Calculated properties

compound; theory; remark; result
monoclinic As2Se3 (010)/cubic InP (110) interface; r2SCAN+rVV10; -; "work of interfacial separation 0.43 J/m²; minimum interfacial distance 2.93 angstrom; interface dipole -0.34 eV"
MgCu2 on 6H-SiC(000-1); DFT-r2SCAN; -; interface energy 1.55 J/m²
Fm-3m LaSe(100) on Fddd Sc2S3(001); r2SCAN+rVV10 with HSE06 band edges; this method failed a lab check: a barrier's change between two metals on one substrate; "Schottky barrier Φ_n 0.21 eV; Schottky barrier Φ_p 1.72 eV"
tetragonal BaTe2 (112)/orthorhombic perovskite BaTiO3 (010); r2SCAN+rVV10 with HSE06 band edges; -; "hole barrier from BaTe2 into BaTiO3 3.10 eV; electron barrier from BaTiO3 into BaTe2 0.66 eV"